Simulation summary

Crystal; Symmetry; System; Theory; Result
orthorhombic K2CuC2O6; Fdd2, No. 43; at p = 6 GPa; r2SCAN; "longest O–neighbour distance in the first coordination sphere 1.307 angstrom; change in cell volume -13.14 %"
anticotunnite Li2O; -; -; HSE06; longest O–neighbour distance in the first coordination sphere 2.063 angstrom
orthorhombic V2O5; Pbam, No. 55; -; r2SCAN; longest O–neighbour distance in the first coordination sphere 1.792 angstrom
triclinic C4H12Br6O4Ta2; P-1, No. 2; -; r2SCAN+D3(BJ); longest O–neighbour distance in the first coordination sphere 1.451 angstrom
Hf4ZrTi3O4; Cm; +1.6% biaxial strain in the (010) plane; r2SCAN; "longest O–neighbour distance in the first coordination sphere 2.378 angstrom; strain component in the direction normal to (010) -0.980 %"
orthorhombic Ca7In3O2; Cmmm, No. 65; -; r2SCAN; longest O–neighbour distance in the first coordination sphere 2.470 angstrom
monoclinic Ba2Si3O8; P2_1, No. 4; (001) plane strained biaxially by +0.75%; r2SCAN; "longest O–neighbour distance in the first coordination sphere 1.671 angstrom; strain component in the direction normal to (001) -0.547 %"
triclinic CH6N3O4Re; P-1, No. 2; at p = 4 GPa; r2SCAN+D3(BJ); "longest O–neighbour distance in the first coordination sphere 2.099 angstrom; change in cell volume -12.21 %"